monoclinic TiMoTe₄ in C2/m, no. 12, under uniaxial strain of +2% in the [010] direction | DFT (LDA) | density of states within about 0.4 eV of the Fermi level: 0.723 states/eV per atom
trigonal W₂Ta₂Se₇Te in P3m1, no. 156 | rev-vdW-DF2 | density of states within about 0.4 eV of the Fermi level: 0.391 states/eV per atom
trigonal AuCuSn₂ in P3m1, no. 156, (0001)-plane biaxial strain: -1.2% | DFT-r2SCAN | density of states within about 0.4 eV of the Fermi level: 0.313 states/eV per atom | energy relative to the unstrained cell: 3.559 meV/atom | mean in-plane stress, positive in tension: -2.099 GPa
Ti3O5 in C2/m | DFT (LDA) (remark: doubtful) | density of states within about 0.4 eV of the Fermi level: 0.403 states/eV per atom
rhombohedral Y₂Zn₁₇ in R-3m, no. 166, under uniaxial strain of -1.2% in the [0001] direction | DFT-PBEsol | density of states within about 0.4 eV of the Fermi level: 0.229 states/eV per atom | energy relative to the unstrained cell: 1.402 meV/atom | uniaxial stress, positive in tension: -2.263 GPa
orthorhombic Li₄Pd₃AuPb₄ in C222, no. 21 | DFT-r2SCAN | density of states within about 0.4 eV of the Fermi level: 0.303 states/eV per atom
TaNbB2 in P21/m, P21/m order with 60% unlike pairs | DFT-PBE | density of states within about 0.4 eV of the Fermi level: 0.218 states/eV per atom
hexagonal LuW₆Sn₆ in P6/mmm, no. 191 | DFT-r2SCAN | density of states within about 0.4 eV of the Fermi level: 0.484 states/eV per atom